Computed values

(0001) Sr3CoC3N3 surface in P6_3/m, no. 176, t_film = 8.0 Å
functional: DFT-r2SCAN
calculated energy gap: 0.42 eV

Au8Ag3Ga2 in Cmmm, no. 65, neutral Au interstitial (Au_{i}), supercell of 26 atoms
functional: DFT-PBEsol
mean density of states in a window of roughly ±0.4 eV centred on E_F: 0.295 states/eV per atom

V4Ni5 in I4/mmm, Co substituting for Ni (next to 8 Ni and 4 V), 1 in 15
functional: DFT-PBEsol
energy of substitution: 0.17 eV

MgBe2P2 in P-3m1, (10-11) surface, 14.0 Å film
functional: SevenNet-l3i5 (machine-learned potential)
surface energy: 0.57 J/m2

TiAl7 in Fm-3m, no. 225, neutral Al vacancy (VAl) (next to 12 Al), 32-atom supercell, Al-rich conditions
functional: DFT-r2SCAN
ΔE_f: 0.00 eV

(101) BaAl2Ge2 surface in I4/mmm, no. 139, t_film = 4.0 Å
functional: EV93
mean density of states in a window of roughly ±0.2 eV centred on E_F: 0.145 states/eV per atom

TaMo3S7Se in P3m1, no. 156, Se-site As (AsSe), on 1 of 4 sublattice sites
functional: BEEF-vdW
remark: doubtful: it includes the strain energy of another functional's geometry
energy of substitution: 1.47 eV

(010) Hf5Zn surface in Cmmm, no. 65, t_film = 12.9 Å
functional: EV93
work function Φ: 3.45 eV

MgTbNi in Cmcm, (001) surface, 7.9 Å film
functional: DFT-PBEsol
work function Φ: 3.37 eV

Ga3AlPN2As in Pm
functional: DFT-r2SCAN
K_0: 122 GPa

α-Nb3Br8, ultrathin sheet, N = 2 layers
functional: MGGAC
mean density of states in a window of roughly ±0.2 eV centred on E_F: 0.495 states/eV per atom

In7GaAs5Sb3 in R3m, no. 160, neutral Ga antisite on the In site (GaIn) (site 1 of 7), 48 atoms per supercell, pure elements as reference
functional: DFT-r2SCAN
ΔE_f: 0.16 eV